First-principles data

[r2SCAN meta-GGA] Eu1 O1 (Fm3̄m, no. 225), Hᵢ⁰ center, O-rich limit, 32-atom supercell (remark: doubtful: it includes the strain energy of another functional's geometry): defect formation energy = 0.4 eV
[RPBE] Al2 As1 Sb1 (R3m, no. 160), V(Al)⁰ center (next to 1 As and 3 Sb), biaxial ε∥ = +1.5% in (0001) ({111} in cubic indices), 52 atoms/cell, μi from the pure elements (remark: doubtful: it includes the strain energy of another functional's geometry): defect formation energy = 2.0 eV
[BLYP] O2 Ru1 (P4₂/mnm, no. 136), Nᵢ⁰ center, +1% biaxial (001) strain, 24-atom supercell, Ru-rich conditions (remark: doubtful: it includes the strain energy of another functional's geometry): defect formation energy = 4.4 eV
[PET-OMat-S (machine-learned potential)] Mo2 S1 Se3 (P3m1, no. 156), Se(Mo)⁰ center (next to 6 Se), supercell size: 24 atoms, reference: pure elements (remark: doubtful: it includes the strain energy of another functional's geometry): defect formation energy = 5.0 eV
[GGA-PBEsol] Al1 Ga1 In1 Sb3 (Imm2, no. 44), Ga(In)⁰ center, supercell size: 30 atoms, reference: pure elements: defect formation energy = -0.1 eV
[GGA-PBEsol] Zr2AlN (P63/mmc), neutral Al-on-N antisite, 32-atom cell, from the pure elements: defect formation energy = 7.6 eV
[PET-OMat-S (machine-learned potential)] Mg2SnGeO6 (R3), neutral Sn vacancy, 40-atom cell, from the pure elements: defect formation energy = 9.3 eV
[PET-OMat-S (machine-learned potential)] Lu1 O8 Ta2 Y1 (C2, no. 5), Taᵢ⁰ center, supercell size: 24 atoms, reference: pure elements: defect formation energy = 4.8 eV
[PET-OMat-S (machine-learned potential)] Hf1 N6 Nb3 Ta2 (Pm, no. 6), V(N)⁰ center (next to 3 Nb and 3 Ta), supercell size: 24 atoms, reference: pure elements: defect formation energy = 2.1 eV
[PBE+D3(BJ)] Ga7 In1 Se8 (P1, no. 1), V(Ga)⁰ center (site 2 of 7), supercell size: 32 atoms, reference: pure elements (remark: doubtful): defect formation energy = 1.9 eV
[r2SCAN meta-GGA] Pd1 Si2 Ti1 (Pmn2₁, no. 31), Ti(Si)⁰ center (next to 4 Pd, 4 Si and 3 Ti), supercell size: 32 atoms, reference: pure elements (remark: doubtful: it includes the strain energy of another functional's geometry): defect formation energy = -0.5 eV
[GGA-PBEsol] Ge2 Si7 Sn1 (Cm, no. 8), Fᵢ⁰ center, supercell size: 30 atoms, reference: pure elements (remark: doubtful: it includes the strain energy of another functional's geometry): defect formation energy = -1.9 eV
[GGA-PBEsol] C2 Mo1 Si1 (R3m, no. 160), V(C)⁰ center (4-fold site), supercell size: 28 atoms, reference: pure elements (remark: doubtful: it includes the strain energy of another functional's geometry): defect formation energy = 0.2 eV
[GGA-PBEsol] K3 Nb1 O8 (I4̄2m, no. 121), V(O)⁰ center (3-fold site), supercell size: 24 atoms, reference: pure elements: defect formation energy = 0.0 eV
[GGA-PBEsol] wurtzite HgTe (P63mc), neutral Hg vacancy, 36-atom cell, Hg-rich: defect formation energy = 1.4 eV
[GGA-PBE] Ga1 Sb3 Se4 Te2, Te(Sb)⁰ center (next to 6 Se) in a sheet, supercell size: 20 atoms, reference: pure elements: defect formation energy = 1.2 eV
[GGA-PBE] CuSi2P3 (P3m1), neutral Cu interstitial, 24-atom cell, from the pure elements: defect formation energy = 0.7 eV
[GGA-PBEsol] In3Ga2P3As2 (Cm), neutral As-on-In antisite (next to 1 As and 3 P), 30-atom cell, from the pure elements (remark: doubtful: it includes the strain energy of another functional's geometry): defect formation energy = 1.7 eV
[r2SCAN meta-GGA] ZrHfO4 (P-4m2), neutral Hf interstitial, 24-atom cell, from the pure elements (remark: doubtful: it includes the strain energy of another functional's geometry): defect formation energy = 4.5 eV
[GGA-PBE] Pt1 Si4 (P4/nbm, no. 125), V(Pt)⁰ center, Si-rich limit, 40-atom supercell (remark: doubtful): defect formation energy = 3.1 eV
[r2SCAN meta-GGA] S1 Se5 Sn3, V(Se)⁰ center (site 2 of 5) in a sheet, supercell size: 27 atoms, reference: pure elements (remark: doubtful): defect formation energy = 1.8 eV
[r²SCAN+D3(BJ)] Hg2 O4 S1 (P2/c, no. 13), V(S)⁰ center, supercell size: 28 atoms, reference: pure elements: defect formation energy = 9.1 eV
[PET-OMat-S (machine-learned potential)] Ge5SiN8 (I-4), neutral N vacancy (next to 3 Ge), 28-atom cell, from the pure elements: defect formation energy = 2.1 eV
[MACE-MPA-0 (machine-learned potential)] galena (PbS) (Fm-3m), neutral Pb vacancy, 32-atom cell, S-rich: defect formation energy = 0.8 eV
[PET-OMAD-S (machine-learned potential)] Al3 N1 P2 (C222, no. 21), Pᵢ⁰ center, supercell size: 24 atoms, reference: pure elements: defect formation energy = 2.4 eV
[PET-OMat-S (machine-learned potential)] N8 Si1 Ti5 (I4̄, no. 82), Hᵢ⁰ center, supercell size: 28 atoms, reference: pure elements: defect formation energy = -0.2 eV
[MACE-MPA-0 (machine-learned potential)] Al1 C2 V1 (P6₃mc, no. 186), Cᵢ⁰ center, supercell size: 32 atoms, reference: pure elements: defect formation energy = 0.9 eV
[GGA-PBE] CdInAlO4 (R3m), neutral Al vacancy, 28-atom cell, from the pure elements: defect formation energy = 11.2 eV
[SevenNet-0 (machine-learned potential)] Mg1 O2 Zn1 (I4₁/amd, no. 141), V(Mg)⁰ center, supercell size: 32 atoms, reference: pure elements: defect formation energy = 6.9 eV
[PET-OMat-S (machine-learned potential)] C2 Nb2 Ta1 Ti1 (P3m1, no. 156), V(Ti)⁰ center, supercell size: 24 atoms, reference: pure elements: defect formation energy = 4.8 eV
[rev-vdW-DF2] Mo1 Se4 Ta1 (P6̄m2, no. 187), V(Mo)⁰ center, supercell size: 24 atoms, reference: pure elements: defect formation energy = 5.0 eV
[PET-OMat-S (machine-learned potential)] Al2 Se3 (R3, no. 146), Seᵢ⁰ center, Al-rich limit, 30-atom supercell: defect formation energy = 2.5 eV